Relaxed structures from a DFT study of S substituting for Rh at the coincidence interface of RhAl(110) with O-terminated α-quartz SiO2(0001)

They can include metastable forms and reference structures, such as a clean host or a free molecule. Learned potentials proposed many of the starting structures, and made any amorphous part.

A slab (Al61O72Rh61Si30, net moment 0.1 μB), relaxed in r2SCAN with the first 38 atoms held:
224
Lattice="0 8.4245 0 -14.8926 0 0 0 0 36.87" pbc="T T F"
Si -5.125 2.963 15.341
Si -7.641 7.001 15.289
Si -2.621 7.114 15.312
Si -10.2 2.523 15.372
Si -0.187 2.791 15.373
Si -12.622 6.789 15.406
O -1.437 8.027 15.895
O -3.936 3.695 16.121
O -11.61 2.44 16.175
O -14.025 6.661 16.205
O -8.972 6.839 16.205
O -6.437 7.47 16.239
O -1.427 2.673 16.416
O -6.325 2.757 16.416
O -9.073 2.814 16.507
O -14.063 3.468 16.507
O -3.625 6.866 16.564
O -11.574 7.216 16.624
Al -0.347 7.653 17.193
Al -12.498 3.417 17.413
Al -9.851 7.687 17.483
Al -3.614 3.521 17.828
Al -6.742 3.625 17.899
Al -0.682 3.595 17.859
Al -6.664 7.776 17.946
Al -9.608 3.59 18.023
Al -3.731 7.873 18.018
Rh -2.101 1.332 18.122
Al -12.581 7.77 18.12
Rh -14.122 1.272 18.214
Rh -8.294 1.284 18.189
Rh -11.154 1.368 18.217
Rh -5.258 1.433 18.183
Rh -11.219 5.459 18.215
Rh -14.065 5.607 18.196
Rh -8.239 5.644 18.19
Rh -5.18 5.597 18.221
Rh -2.212 5.625 18.195
O -2.749 1.036 6.5
O -8.44 1.499 6.645
O -6.137 5.408 6.628
O -11.155 5.582 6.606
O -4.102 1.054 6.682
O -13.624 1.512 6.815
O -1.945 4.701 6.778
O -10.155 6.41 7.567
O -5.234 6.353 7.574
O -12.614 2.352 7.748
O -7.538 2.223 7.769
Si -8.527 0.997 8.18
Si -3.43 1.278 8.244
Si -6.11 5.149 8.223
Si -11.076 5.218 8.18
Si -2.045 4.263 8.331
Si -13.468 1.123 8.381
O -2.78 2.786 8.406
O -10.401 3.88 8.715
O -7.963 8.015 8.657
O -12.766 8.183 8.819
O -2.747 8.321 8.808
O -5.372 3.909 8.883
O -9.788 1.351 9.119
O -0.625 3.973 9.095
O -2.642 5.585 9.11
O -4.756 1.387 9.219
O -7.347 5.526 9.182
O -12.265 5.623 9.189
O -14.658 1.445 9.415
Si -10.301 2.715 9.815
Si -7.879 6.905 9.821
Si -2.874 7.041 9.807
Si -12.751 6.986 9.906
Si -5.294 2.706 9.957
Si -0.334 2.789 10.14
O -11.739 2.402 10.496
O -9.327 6.581 10.476
O -14.214 6.782 10.521
O -4.344 6.965 10.496
O -6.758 2.419 10.594
O -1.681 2.393 10.929
O -9.271 3.176 10.968
O -1.808 7.322 11.014
O -6.887 7.451 10.973
O -4.26 3.161 11.121
O -11.75 7.338 11.129
O -14.118 3.273 11.21
Si -5.421 7.315 11.644
Si -12.656 2.884 11.743
Si -7.829 2.985 11.664
Si -10.259 7.103 11.69
Si -0.36 7.159 11.69
Si -2.863 2.931 11.886
O -9.689 0.086 12.223
O -7.355 4.411 12.238
O -5.077 0.289 12.391
O -12.023 4.199 12.416
O -14.749 0.049 12.514
O -2.445 4.347 12.542
O -12.723 1.697 12.84
O -0.383 5.97 12.783
O -5.463 6.131 12.751
O -7.978 1.951 12.9
O -10.268 6.045 12.926
O -3.006 1.811 13.031
Si -8.834 0.704 13.44
Si -6.4 4.995 13.406
Si -13.698 0.651 13.589
Si -4.081 0.746 13.585
Si -11.13 4.847 13.581
Si -1.36 4.96 13.558
O -5.506 3.806 14.017
O -0.426 3.776 14.144
O -3.324 7.839 14.069
O -7.843 8.046 14.074
O -10.204 3.737 14.289
O -12.767 7.931 14.273
O -9.878 1.15 14.602
O -7.311 5.573 14.606
O -12.121 5.423 14.739
O -14.468 1.421 14.796
O -4.812 1.446 14.835
O -2.077 5.683 14.799
Al -0.717 1.443 20.143
Al -6.708 1.459 20.128
Al -3.683 1.471 20.079
Rh -2.197 3.543 20.119
Rh -14.127 3.568 20.137
Al -6.683 5.683 20.122
Al -3.689 5.668 20.149
Al -0.727 5.674 20.115
Al -9.661 1.449 20.168
Al -12.639 1.463 20.167
Rh -11.144 3.546 20.186
Rh -8.15 3.575 20.155
Rh -5.183 3.57 20.155
Al -12.633 5.651 20.19
Al -9.667 5.678 20.159
Rh -14.135 7.745 20.194
Rh -11.121 7.768 20.186
Rh -8.164 7.779 20.183
Rh -5.185 7.797 20.16
Rh -2.219 7.8 20.174
Rh -5.182 1.467 22.246
Al -12.638 3.563 22.229
Al -9.664 3.57 22.224
Al -6.661 3.575 22.22
Al -3.692 3.567 22.206
Al -0.71 3.567 22.202
Al -12.635 7.777 22.226
Al -9.643 7.78 22.246
Al -6.683 7.786 22.218
Al -3.685 7.791 22.215
Al -0.726 7.778 22.236
Rh -14.123 1.457 22.264
Rh -11.145 1.461 22.285
Rh -8.166 1.482 22.264
Rh -2.208 1.48 22.263
Rh -14.129 5.674 22.275
Rh -11.142 5.677 22.28
Rh -8.161 5.673 22.267
Rh -5.183 5.691 22.256
Rh -2.205 5.669 22.255
Al -6.671 1.474 24.339
Al -3.7 1.476 24.345
Rh -14.118 3.58 24.343
Rh -8.168 3.58 24.338
Rh -5.185 3.581 24.331
Rh -2.206 3.579 24.344
Al -6.676 5.685 24.346
Rh -8.161 7.794 24.343
Rh -5.185 7.792 24.345
Al -12.637 1.468 24.366
Al -9.653 1.472 24.359
Al -0.715 1.472 24.355
Rh -11.144 3.578 24.358
Al -12.634 5.682 24.364
Al -9.652 5.683 24.363
Al -3.695 5.68 24.35
Al -0.717 5.68 24.359
Rh -14.123 7.783 24.355
Rh -11.144 7.789 24.358
Rh -2.21 7.792 24.355
Rh -14.12 1.473 26.415
Rh -11.139 1.473 26.423
Rh -8.161 1.472 26.406
Rh -5.192 1.502 26.41
Rh -2.206 1.501 26.424
Rh -14.119 5.684 26.428
Rh -11.143 5.685 26.423
Rh -8.162 5.687 26.411
Rh -5.194 5.657 26.411
Rh -2.202 5.661 26.423
Al -12.637 3.58 26.503
Al -9.646 3.581 26.485
Al -6.705 3.579 26.453
Al -3.702 3.582 26.479
Al -0.686 3.58 26.485
Al -12.634 7.788 26.503
Al -9.65 7.789 26.482
Al -6.677 7.792 26.467
Al -3.706 7.788 26.466
Al -0.708 7.788 26.495
Rh -5.215 7.789 28.449
Rh -14.127 3.596 28.513
Rh -11.111 3.598 28.478
Rh -8.14 3.578 28.476
Rh -5.212 3.58 28.532
Rh -2.239 3.602 28.546
Rh -14.117 7.773 28.503
Rh -11.11 7.769 28.479
Rh -8.149 7.789 28.469
Rh -2.23 7.773 28.455
Al -3.734 1.396 28.556
Al -12.517 1.471 28.598
Al -9.614 1.471 28.618
Al -0.82 1.461 28.604
Al -12.646 5.684 28.623
Al -9.627 5.685 28.634
Al -0.685 5.694 28.633
Al -3.723 5.758 28.559
Al -6.684 1.46 28.655
Al -6.688 5.696 28.659
Rh -14.113 1.477 30.265
Al -3.746 3.577 30.373
